Calculated properties

| compound | case | theory | computed band gap [eV] |
|---|---|---|---|
| vacancy-ordered double perovskite cesium hexabromostannate | (111) surface plane, film thickness 6.2 Å | HSE06@PBE | 2.89 |